{"formula": "Fe2Ni5", "sg": "R-3m", "xc": "GGA-PBEsol", "ΔE_f [eV atom⁻¹]": 0.00}
{"formula": "Pb6HfO8", "sg": "#225", "xc": "HSE06", "cell volume per atom [A^3/atom]": 18.0}
{"formula": "Ca4Ir2PdPtN4", "sg": "#69", "xc": "GGA-PBEsol", "ΔE_f [eV atom⁻¹]": -0.70}
{"formula": "Pb3SnSeTe3", "sg": "#25", "case": "Te_i^{0} center, 32-atom supercell, referenced to the pure elements", "xc": "BLYP", "remark": "doubtful: it includes the strain energy of another functional's geometry", "defect formation enthalpy ΔH_f [eV]": 2.47}
{"formula": "Sn3Ge13", "sg": "#8", "case": "V_Ge^{0} center (site 4 of 9), calculated in a cell of 32 atoms", "xc": "HSE06", "computed HOMO-LUMO gap [eV]": 0.000}
{"formula": "SrRh2Al2", "sg": "P4/nmm", "xc": "r²SCAN", "lattice parameter along the a axis [Å]": 4.350, "unit-cell parameter c [Å]": 10.06, "ρ [g/cm³]": 6.063, "average nearest-neighbour interatomic distance [Å]": 2.640, "shortest interatomic distance [Å]": 2.469}
{"formula": "BaPb4S5", "sg": "Immm", "xc": "HSE06", "cell volume per atom [A^3/atom]": 27.8}
{"formula": "zinc-blende gallium(III) nitride", "sg": "#216", "experiment": "band gap = 3.3 eV (cubic)", "xc": "GGA-PBEsol", "computed maximum bandgap in the neighbourhood of the Fermi energy [eV]": 1.722, "computed HOMO-LUMO gap [eV]": 1.722}